Calculated properties

gaseous VO(OH)2 (name: dihydroxooxovanadium) was studied in ωB97X-D3(BJ), where its ZPE correction equals 0.809 eV, its lowest harmonic wavenumber ν̃_min equals 87 cm⁻¹ and its highest vibrational frequency in the harmonic approximation equals 3929 cm⁻¹.
gaseous GaF3(py)⁻ (doublet, anion of: trifluoro(pyridine)gallium) was studied in ωB97X-D3(BJ), where its ZPE correction equals 2.559 eV.
gaseous Mo(C4H6)(CO)3⁻ (doublet, anion of: (butadiene)tricarbonylmolybdenum) was studied in ωB97X-D3(BJ), where its ZPE correction equals 3.034 eV.
gaseous TaOI2 (name: diiodooxotantalum) was studied in ωB97X-D3(BJ), where its ZPE correction equals 0.110 eV.
Within ωB97X-D3(BJ), gaseous Zr(vinyl)4 (name: tetravinylzirconium) is found to have a ZPE correction of 4.463 eV.
gaseous Ir(Me-amd)(cod)⁻ (doublet, anion of: (1,5-cyclooctadiene)(N,N'-dimethylacetamidinato)iridium) was studied in ωB97X-D3(BJ) (remark: more diffuse functions might bind the anion more; the ion is at best metastable), where its ZPE correction equals 8.488 eV.
gaseous TiCl4(CO) (name: carbonyltetrachlorotitanium) was studied in ωB97X-D3(BJ), where its ZPE correction equals 0.346 eV, its lowest harmonic wavenumber ν̃_min equals 47 cm⁻¹ and its highest vibrational frequency in the harmonic approximation equals 2277 cm⁻¹.
Within ωB97X-D3(BJ), gaseous SiF3(Me-amd)⁻ (doublet, anion of: (N,N'-dimethylacetamidinato)trifluorosilane) (remark: the ion is at best metastable) is found to have a ZPE correction of 3.790 eV.
gaseous Si(NH2)3⁺ (singlet, cation of: triamidosilicon) was studied in ωB97X-D3(BJ), where its ZPE correction equals 2.203 eV.
Within ωB97X-D3(BJ), gaseous BrF3⁺ (doublet, cation of: bromine trifluoride) is found to have a ZPE correction of 0.185 eV.
Within ωB97X-D3(BJ), gaseous SnH3Et⁻ (doublet, anion of: ethyltrihydridotin) (remark: the ion is at best metastable) is found to have a ZPE correction of 2.166 eV.
Within ωB97X-D3(BJ), gaseous WCl5(AsH3)⁻ (triplet, anion of: (arsine)pentachlorotungsten) is found to have a ZPE correction of 0.851 eV.
Within ωB97X-D3(BJ), gaseous Mo(EtCp)(CO) (name: carbonyl(ethylcyclopentadienyl)molybdenum) is found to have a ZPE correction of 4.074 eV.
gaseous MnI(CO)2⁺ (sextet, cation of: dicarbonyliodomanganese) was studied in ωB97X-D3(BJ), where its ZPE correction equals 0.404 eV, its lowest harmonic wavenumber ν̃_min equals 25 cm⁻¹ and its highest vibrational frequency in the harmonic approximation equals 2350 cm⁻¹.
Within ωB97X-D3(BJ), gaseous InMe2(CH2tBu)⁻ (doublet, anion of: dimethyl(neopentyl)indium) is found to have a ZPE correction of 5.937 eV.
gaseous SiMe2(NEtMe)⁻ (singlet, anion of: (ethylmethylamido)dimethylsilicon) was studied in ωB97X-D3(BJ), where its ZPE correction equals 4.970 eV.